Calculated properties

compound; system; method; remark; result
hydroxylated monoclinic HfO2 (-111) facet with 2.3 terminal OH and 2.3 μ-OH groups per nm²; "C atom (in C10H10ClHf; bonded to H, 2 C and Hf; one of 10 alike) of the adsorbed product of the step O-H* + HfCp2Cl2 → O-Hf(C5H5)2Cl* + HCl, adsorbed at an areal density of 0.76/nm²"; PBEsol ΔSCF on r2SCAN+rVV10 geometries; "its lab check passed, but had no case like this; the product may have lower forms"; C 1s BE (vs. E_vac of the adsorbate-free surface, one-point calibration to experiment) 289.97 eV
Sn–O bond cleavage in Sn(OH)3-OSn(OH)3 (SnO2 cluster model) by acetic acid in aqueous solution; 3 additional explicit water molecules, 1 M etchant, pathway in which the metal first binds the incoming group; LC-ωPBE-D3(BJ)/SMD//B3LYP-D4; "this method missed its lab check; the metal has fewer neighbors than in many solids, so may react far more easily than its film; the metal may hold too few waters; ωB97M-V's barriers on metals are below measured ones; forms with a further bridge, which can be much lower, were left out"; "Gibbs free energy of activation ΔG‡ at 25 °C for the greatest climb from the reactants or any previously reached minimum 55.7 kJ mol⁻¹; lg(k/s⁻¹) per bond from Eyring theory at 25 °C and c(etchant) = 1 mol/L 3.0"
bare (0001) face of ruthenium; "dicarbonyl(cyclopentadienyl)cobalt adsorbed on a full inhibitor layer of aniline (bound by aniline → C6H6N* + ½ H2; 1.9 per nm²), 1.57 nm² supercell"; r2SCAN+rVV10; -; "minimum interatomic distance between C of the adsorbed molecule and Ru of the substrate surface 2.07 angstrom; Co height of the precursor above the pristine layer's top heavy atom 0.2 angstrom; q_Bader of the adsorbed molecule -1.35 e"
otherwise H-terminated Si(001)-(2×1); reaction Si3H8(g) → Si2H5* + SiH3* (dissociative adsorption) at the two atoms of one dimer (bare Ge and bare Ge), 2.36 nm² surface cell; ωB97M-V//r2SCAN+rVV10; not checked against measurements; "binding energy before reaction (negative if bound) -0.69 eV; reaction energy with the separated reactants as the zero of energy, to the product -2.51 eV"
NO on 1 ML CH3-capped Si(111) (one CH3 atop each top Si); coverage 0.87 × 10¹⁴ cm⁻², molecular state; r2SCAN+rVV10; "the gap nearly closes, so it's sensitive to the cell and method; at best metastable, as a reacted form is lower in r2SCAN+rVV10"; "net atoms-in-molecules (Bader) charge on the adsorbate -0.02 e; vacuum level shift ΔE_vac due to adsorption 0.03 eV; absolute Hirshfeld spin moment of the adsorbate 0.99 Bohr magnetons"
amorphous indium zinc oxide (1:1 In:Zn) with one O replaced by Cl; at an O site with original In–O bond lengths of 2.08, 2.12 and 2.15 Å; DFT-r2SCAN; "a learned potential made the glass; not checked against measurements; one site in one model; may include the glass's own relaxation; includes a lasting rearrangement of the glass; in a larger cell the conduction band may take its electrons"; (+1/-1) level's depth below the conduction band minimum -0.73 eV
self-trapped-hole peroxide state (q = +2) in amorphous InGaZnO4 quenched at 270 K/ps; on atoms within a few Å of an O site at the top of the valence band, originally bonded to Zn at 1.95 Å, In at 2.10 Å, Ga at 2.12 Å, Ga at 2.13 Å; HISS; "a learned potential made the glass; not checked against measurements, and a related check on crystals missed; a single hole may be bound too weakly; one site in one model; includes a lasting rearrangement of the glass"; effective electron–electron correlation energy U -0.81 eV
gas-phase reaction SiCl3OCH(CH2N(CH3)2)(CH3) → CH3N(CH3)CH2C(CH3)O + SiHCl3; -; RPBE//PBE0-D3(BJ); the same calculation in ωB97M-V missed its lab check on main-group barriers; activation enthalpy at 298 K (one step) 237.5 kJ mol⁻¹
gaseous Zr(NEt2)2; name: bis(diethylamido)zirconium; ωB97M-V//ωB97X-D3(BJ); "a ground state's spin is unsure; spin-contaminated"; GS spin multiplicity 1
clean RuAl(110) surface; "surface Ru atom (bonded to 2 H, 6 Al and 4 Ru; 0.1 Å above the adsorbate-free surface's top heavy atom) beside reacted CoCp2 (split into C10H8Co (on Ru) and 2 × H (on Ru)), adsorbed at an areal density of 1.00/nm²"; r2SCAN+rVV10; other products may be lower; "Ru-H bond length (min) 1.81 angstrom; max. Ru-H bond distance 1.82 angstrom; Ru-Al bond length (min) 2.58 angstrom; max. Ru-Al bond distance 2.64 angstrom; length of the shortest ruthenium–ruthenium bond 3.00 angstrom; upper end of the Ru–Ru bond-length range 3.05 angstrom"
dehydrated a-SiO2 (strained, exposed Si sites, 1.4 free OH nm⁻²); "C atom (bonded to 3 H and Si; C-Si 1.85 Å) of intact adsorbed SiMe3(NMe2), adsorbed at an areal density of 0.69/nm²"; HSE06 ΔSCF on r2SCAN+rVV10 geometries; "not checked against measurements; one small patch, and a learned potential made the glass; the surface is metastable, as it has a lower form"; C 1s core-electron binding energy (CEBE) relative to that of C with 3 H and one Si as bonded neighbours in the free Me3SiNMe2 molecule 0.15 eV
gas-phase dissociation AlMe2(OPh)⁻ → AlMe(OPh) + CH3⁻; -; ωB97M-V//ωB97X-D3(BJ); not checked against measurements; D(0 K) 3.73 eV